triclinic InGa4As2P3 [P1, no. 1]
functional: GGA-PBE
remark: doubtful: it includes the strain energy of another functional's geometry
E_f: -0.34 eV per atom

orthorhombic In3GaPSb3 [Pmm2, no. 25]
functional: PET-OMAD-S (machine-learned potential)
E_f: -0.10 eV per atom

orthorhombic ZrTiNb2B8 [Cmmm, no. 65]
functional: GGA-PBEsol
E_f: -0.94 eV per atom

Na4B2O5 [C2/c]
functional: LDA
remark: doubtful: it includes the strain energy of another functional's geometry
E_f: -2.39 eV per atom

orthorhombic PbSn3O4 [Pmm2, no. 25], 2D form, 1L
functional: PBE+D3(BJ)
E_f: -1.20 eV per atom

LiAg3Se2 [C2/m]
functional: PET-OMAD-S (machine-learned potential)
E_f: -0.31 eV per atom

hexagonal CdTe
functional: revPBE+D3(BJ)
remark: doubtful: it includes the strain energy of another functional's geometry
E_f: -0.39 eV per atom
observed: CdTe (β, F-43m): formation enthalpy = -100 kJ/mol

trigonal In2AlPSb2 [P3m1, no. 156]
functional: LDA
remark: doubtful: it includes the strain energy of another functional's geometry
E_f: -0.11 eV per atom

monoclinic HfSn4S10 [C2/m, no. 12], 2D form, 1L
functional: MACE-MPA-0+D3(BJ) (machine-learned potential)
E_f: -0.67 eV per atom

monoclinic ordered Sb2Se1.5Te1.5 [P2/m, no. 10]
functional: PET-OMat-S+D3(BJ) (machine-learned potential)
E_f: -0.20 eV per atom

cubic KRb3Cd4Cl12 [Im-3m, no. 229]
functional: GGA-PBE
E_f: -1.48 eV per atom

NiZnSe2 [R-3m]
functional: LDA
remark: doubtful: it includes the strain energy of another functional's geometry
E_f: -0.23 eV per atom

tetragonal ScVMnCo [P4mm, no. 99]
functional: GGA-PBE
remark: doubtful: it includes the strain energy of another functional's geometry
E_f: -0.16 eV per atom

orthorhombic Zr2TaNbN4 [Pmm2, no. 25]
functional: vdW-DF-C09
remark: doubtful: it includes the strain energy of another functional's geometry
E_f: -1.90 eV per atom

Mg2Cd4SSe5 [P3m1]
functional: PET-OMAD-S (machine-learned potential)
E_f: -0.79 eV per atom

cubic LaB6 [Pm-3m, no. 221]
functional: GGA-PBE
remark: doubtful: it includes the strain energy of another functional's geometry
E_f: -0.56 eV per atom
observed: formation enthalpy = -400 kJ/mol (cubic hexaboride)

monoclinic Bi2SbAsSe3Te3 [Pm, no. 6]
functional: PBE+D3(BJ)
E_f: -0.23 eV per atom

tetragonal SnPb3Se2Te2 [I4/mmm, no. 139]
functional: vdW-DF2
remark: doubtful: it includes the strain energy of another functional's geometry
E_f: -0.32 eV per atom

tetragonal W4Re3 [I4mm, no. 107]
functional: LAK
E_f: 0.04 eV per atom

trigonal CoCu [P-3m1, no. 164]
functional: GGA-PBE
E_f: 0.06 eV per atom

orthorhombic Ca8Bi4SO [Cmmm, no. 65]
functional: revTPSS
remark: doubtful: it includes the strain energy of another functional's geometry
E_f: -1.42 eV per atom

cubic Na3Bi [Fm-3m, no. 225]
functional: PET-OMat-S (machine-learned potential)
E_f: -0.35 eV per atom
observed: Na3Bi (hexagonal, P63/mmc): formation enthalpy = -45.5 kcal/mol (298 K)

FeNiB2 [Amm2]
functional: MACE-MPA-0 (machine-learned potential)
E_f: -0.27 eV per atom

L12 CuPt3
functional: MACE-MPA-0 (machine-learned potential)
E_f: -0.10 eV per atom

orthorhombic SnSi2O6 [C222, no. 21]
functional: GGA-PBEsol
E_f: -2.35 eV per atom

tetragonal Hf2TiC2O [I4/mmm, no. 139]
functional: MACE-MPA-0 (machine-learned potential)
E_f: -1.56 eV per atom

monoclinic AgCuGeSe3 [Cm, no. 8]
functional: GGA-PBE
E_f: -0.22 eV per atom

trigonal SrPbHf2Si6O18 [P312, no. 149]
functional: LDA
remark: doubtful: it includes the strain energy of another functional's geometry
E_f: -3.23 eV per atom

rhombohedral Pb3Sn2S4Se [R3m, no. 160]
functional: r²SCAN
remark: doubtful: it includes the strain energy of another functional's geometry
E_f: -0.58 eV per atom

monoclinic PtCu6 [C2/m, no. 12]
functional: GGA-PBEsol
remark: doubtful: it includes the strain energy of another functional's geometry
E_f: -0.04 eV per atom

monoclinic MoCrSi2 [P2_1, no. 4]
functional: r²SCAN
E_f: -0.17 eV per atom

monoclinic Li4SiGeO6 [Cm, no. 8]
functional: GGA-PBEsol
E_f: -2.33 eV per atom